DFT-r2SCAN gives Ca3MgCuSe5 (Imm2) an average distance from Ca to its 6 nearest neighbors of 2.905 angstrom.

DFT-HSE06 predicts that Ca6SeTe5 (C2/m) has an average distance from Ca to its 6 nearest neighbors of 3.158 angstrom.